r2SCAN + Kubo-Greenwood on PBEsol geometries gives silicon atoms randomly occupying hafnium lattice sites in orthorhombic HfSi (Pnma) (6.2 per 100 lattice sites, or 12% of the Hf sites, atoms at rest, averaged over directions) (remark: not checked against measurements; spin-orbit coupling, which is left out, would probably raise it; many defects may have changed form on relaxing; not fully relaxed) a residual resistivity of 155 μΩ cm and a residual resistivity per defect concentration of 25 μΩ cm per % of sites.